{"compound": "thermal ALD of Ni on Ni(111) from Ni(EtCp)2, then chd", "system": "doses: 10 Pa for 2 s then 100 Pa for 10 s, with 5 s purges, chd: 1,3-cyclohexadiene", "method": "a mean-field microkinetic model on r2SCAN+rVV10//rev-vdW-DF2 (worse than guessing on published processes)", "remark": "this model missed its lab check; the model has no sink for the precursor's carbon, so any that stays limits growth; no sign that the precursor is stable", "highest temperature of the ALD window (scanned from 50 to 400 °C) [°C]": 75}